1. orthorhombic Cr3Ti2HfGe3 [Amm2]: DFT (r2SCAN) largest local moment 2.47 μB, magnetization 0.46 T, abs(P(EF)) 9 %, energy gain of the FM state over the most stable alternative spin configuration 130 meV per magnetic atom
2. monoclinic Sn2Ni2V [P2_1/c]: DFT (r2SCAN) largest local moment 2.05 μB, magnetization 0.00 T, abs(P(EF)) 0.00 %, energy gain of the FM state over the most stable alternative spin configuration -25 meV per magnetic atom
3. tetragonal RuGdBa2O5N [I4mm]: DFT (r2SCAN) (remark: the magnetic order is undecided) largest local moment 6.77 μB, magnetization 0.00 T, energy gain of the FM state over the most stable alternative spin configuration -1 meV per magnetic atom
4. orthorhombic PdFe6 [Cmmm]: DFT (r2SCAN) largest local moment 3.13 μB, magnetization 2.31 T, abs(P(EF)) 42 %, energy gain of the FM state over the most stable alternative spin configuration 64 meV per magnetic atom
5. orthorhombic MnThSi2 [Cmcm]: DFT (r2SCAN) largest local moment 3.04 μB, magnetization 0.00 T, abs(P(EF)) 0.00 %, energy gain of the FM state over the most stable alternative spin configuration -21 meV per magnetic atom
6. orthorhombic Co2Bi2O5 [Pca2_1]: r2SCAN+U+rVV10 largest local moment 2.45 μB, magnetization 0.00 T, energy gain of the FM state over the most stable alternative spin configuration -62 meV per magnetic atom
7. monoclinic Ir3O7 [C2/c]: r2SCAN+rVV10 largest local moment 0.25 μB, magnetization 0.00 T, abs(P(EF)) 0.00 %, energy gain of the FM state over the most stable alternative spin configuration -6 meV per magnetic atom
8. monoclinic FeSrC [P2_1/c]: DFT (r2SCAN) largest local moment 2.24 μB, magnetization 0.00 T, energy gain of the FM state over the most stable alternative spin configuration -303 meV per magnetic atom
9. pyrochlore Mn2Sb2O7: r2SCAN+U largest local moment 4.31 μB, magnetization 0.00 T, energy gain of the FM state over the most stable alternative spin configuration -5 meV per magnetic atom
10. cubic BiFeZr [F-43m]: DFT (r2SCAN) (remark: the magnetic order is undecided) largest local moment 1.89 μB, magnetization 0.19 T, abs(P(EF)) 81 %, energy gain of the FM state over the most stable alternative spin configuration 0.0 meV per magnetic atom
11. orthorhombic NiVSi2 [Pnma]: DFT (r2SCAN) largest local moment 1.19 μB, magnetization 0.00 T, abs(P(EF)) 0.00 %, energy gain of the FM state over the most stable alternative spin configuration -28 meV per magnetic atom
12. K2NiF4-type VSr2O4: r2SCAN+U largest local moment 0.77 μB, magnetization 0.00 T, energy gain of the FM state over the most stable alternative spin configuration -11 meV per magnetic atom
13. monoclinic Cr2La2B3 [C2/m]: DFT (r2SCAN) (remark: the magnetic order is undecided) largest local moment 0.52 μB, magnetization 0.03 T, abs(P(EF)) 4 %, energy gain of the FM state over the most stable alternative spin configuration 3 meV per magnetic atom
14. monoclinic NbAlInTe5 [P2_1]: r2SCAN+rVV10 (remark: the magnetic order is undecided) largest local moment 0.70 μB, magnetization 0.04 T, energy gain of the FM state over the most stable alternative spin configuration 0.0 meV per magnetic atom
15. cubic NbYF6 [Fm-3m]: DFT (r2SCAN) largest local moment 1.02 μB, magnetization 0.00 T, energy gain of the FM state over the most stable alternative spin configuration -2 meV per magnetic atom
16. rhombohedral Mo8O21 [R-3m]: r2SCAN+U largest local moment 1.33 μB, magnetization 0.00 T, energy gain of the FM state over the most stable alternative spin configuration -69 meV per magnetic atom
17. CoSnWO6 [P2/c]: r2SCAN+U+rVV10 largest local moment 2.62 μB, magnetization 0.00 T, energy gain of the FM state over the most stable alternative spin configuration -4 meV per magnetic atom
18. rhombohedral AgBa2C [R-3m]: DFT (r2SCAN) (remark: the magnetic order is undecided) largest local moment 0.06 μB, magnetization 0.02 T, abs(P(EF)) 4 %
19. Ni6Ir [Cmcm]: DFT (r2SCAN) (remark: the magnetic order is undecided) largest local moment 0.89 μB, magnetization 0.75 T, abs(P(EF)) 62 %, energy gain of the FM state over the most stable alternative spin configuration 4 meV per magnetic atom
20. cubic IrGdSi [P2_13]: DFT (r2SCAN) (remark: the magnetic order is undecided) largest local moment 7.07 μB, magnetization 0.00 T, abs(P(EF)) 0.00 %, energy gain of the FM state over the most stable alternative spin configuration -6 meV per magnetic atom
21. orthorhombic Ru2MnSe5 [Cmc2_1]: r2SCAN+rVV10 largest local moment 4.25 μB, magnetization 0.00 T, abs(P(EF)) 0.00 %, energy gain of the FM state over the most stable alternative spin configuration -196 meV per magnetic atom
22. monoclinic NiMn5Si6 [P2_1/m]: DFT (r2SCAN) largest local moment 2.65 μB, magnetization 0.00 T, abs(P(EF)) 0.00 %, energy gain of the FM state over the most stable alternative spin configuration -33 meV per magnetic atom
23. Ba2Mn2O5 [Ama2]: DFT (r2SCAN) largest local moment 3.01 μB, magnetization 0.00 T, energy gain of the FM state over the most stable alternative spin configuration -138 meV per magnetic atom
24. triclinic CrInBr7 [P-1]: r2SCAN+U+rVV10 (remark: the magnetic order is undecided) largest local moment 2.92 μB, magnetization 0.13 T, energy gain of the FM state over the most stable alternative spin configuration 0.0 meV per magnetic atom
25. Ni2Pd9AgTe2 [P4/mmm]: DFT (r2SCAN) (remark: the magnetic order is undecided) largest local moment 1.29 μB, magnetization 0.11 T, abs(P(EF)) 8 %
26. Mn3Sc2In6Al13O36 [Cm]: DFT (r2SCAN) largest local moment 2.96 μB, magnetization 0.08 T, energy gain of the FM state over the most stable alternative spin configuration -213 meV per magnetic atom
27. monoclinic Mn2Li6O5F3 [Cc]: r2SCAN+U largest local moment 3.25 μB, magnetization 0.00 T, energy gain of the FM state over the most stable alternative spin configuration -8 meV per magnetic atom
28. tetragonal VYGe [I4/mmm]: DFT (r2SCAN) largest local moment 2.08 μB, magnetization 0.00 T, abs(P(EF)) 0.00 %, energy gain of the FM state over the most stable alternative spin configuration -175 meV per magnetic atom
29. orthorhombic GaCo4Mn2 [Amm2]: DFT (r2SCAN) largest local moment 3.27 μB, magnetization 1.73 T, abs(P(EF)) 26 %, energy gain of the FM state over the most stable alternative spin configuration 32 meV per magnetic atom
30. MnVSe3F [P3m1]: r2SCAN+rVV10 largest local moment 3.67 μB, magnetization 0.51 T, abs(P(EF)) 99 %, energy gain of the FM state over the most stable alternative spin configuration 6 meV per magnetic atom
31. tetragonal CoSe [P4_2/mnm]: r2SCAN+rVV10 largest local moment 2.18 μB, magnetization 0.00 T, energy gain of the FM state over the most stable alternative spin configuration -210.3 meV per magnetic atom
32. τ-MnAl [P4/mmm]: DFT (r2SCAN) largest local moment 3.16 μB, magnetization 0.00 T, abs(P(EF)) 0.00 %, energy gain of the FM state over the most stable alternative spin configuration -48 meV per magnetic atom [experimental value: MnAl (phase not stated): saturation magnetisation = 0.704 T; MnAl (τ, P4/mmm): ordered moment = 1.94 μB (for Mn)]